Computed values

We ran PBEsol on CaSr3N2Br2 in Pm (remark: doubtful) and found that its conduction-band effective mass is 0.55 mₑ.